With DFT-LDA, we obtain for RhPd [P3m1] an electronic DOS in a window of about ±0.2 eV centered on the Fermi energy of 1.657 states/eV per atom and a mean Fermi velocity ⟨v_F⟩ of 2.862 10⁵ m/s.
Calculations on CdSnZn2Te4 [C2/m] with BLYP yield an electronic DOS in a window of about ±0.2 eV centered on the Fermi energy of 0.160 states/eV per atom.
Calculations on V4PdZn [P4/mmm] with GGA-PBEsol yield an electronic DOS in a window of about ±0.2 eV centered on the Fermi energy of 1.058 states/eV per atom.
With PBEsol+D3, we obtain for SnGe3 [R3m] an electronic DOS in a window of about ±0.2 eV centered on the Fermi energy of 0.065 states/eV per atom.
With WC, we obtain for Zn3Sc2Os [P4/mmm] (remark: doubtful) an electronic DOS in a window of about ±0.2 eV centered on the Fermi energy of 0.363 states/eV per atom.
Calculations on Ti5Cu [Cmmm] with rev-vdW-DF2 yield an electronic DOS in a window of about ±0.2 eV centered on the Fermi energy of 1.568 states/eV per atom.
With GGA-PBEsol, we obtain for Al3Cu2 [I4/mmm] (at 4 GPa) an electronic DOS in a window of about ±0.2 eV centered on the Fermi energy of 0.334 states/eV per atom.
With HSE, we obtain for MgTiCu2 [Fm-3m] an electronic DOS in a window of about ±0.2 eV centered on the Fermi energy of 0.388 states/eV per atom and a mean Fermi velocity ⟨v_F⟩ of 5.564 10⁵ m/s.
With rVV10+U, we obtain for cubic lanthanum ferrite an electronic DOS in a window of about ±0.2 eV centered on the Fermi energy of 0.113 states/eV per atom, a spin polarisation near the Fermi level of -16.67 % and a maximum local spin moment of 4.070 μB. As measured, LaFeO3 (Pnma) has an ordered moment of 4.6 μB (for Fe).
Calculations on Cd2Cu [P4/mmm] with optB86b-vdW yield an electronic DOS in a window of about ±0.2 eV centered on the Fermi energy of 0.236 states/eV per atom.
With DFT-LDA, we obtain for NbV2Al3 [C2/m] an electronic DOS in a window of about ±0.2 eV centered on the Fermi energy of 0.581 states/eV per atom.
With HSE, we obtain for PdNiIn2 [Fm-3m] an electronic DOS in a window of about ±0.2 eV centered on the Fermi energy of 0.285 states/eV per atom and a mean Fermi velocity ⟨v_F⟩ of 12.13 10⁵ m/s.
Calculations on VW3 [Immm] with HSE yield an electronic DOS in a window of about ±0.2 eV centered on the Fermi energy of 0.328 states/eV per atom and a mean Fermi velocity ⟨v_F⟩ of 8.087 10⁵ m/s.
Calculations on LaCuGe2Si [I4mm] with GGA-PBEsol yield an electronic DOS in a window of about ±0.2 eV centered on the Fermi energy of 0.348 states/eV per atom, a free-carrier plasma energy averaged over all directions of 5.679 eV, an in-plane Drude plasma frequency of 6.636 eV, a Drude plasma frequency for light polarized along c of 2.945 eV, a mean ρ_0 × λ over crystal directions of 13.47 10⁻¹⁶ Ω m² and an ab-plane ρ × λ of 10.09 10⁻¹⁶ Ω m².
With MS-B86bl, we obtain for In2AlP2Sb [P3m1] an electronic DOS in a window of about ±0.2 eV centered on the Fermi energy of 0.030 states/eV per atom.
Calculations on YAu2In [Fm-3m] (on the lattice of ZrAu2In) with PBEsol+SOC yield an electronic DOS in a window of about ±0.2 eV centered on the Fermi energy of 0.386 states/eV per atom.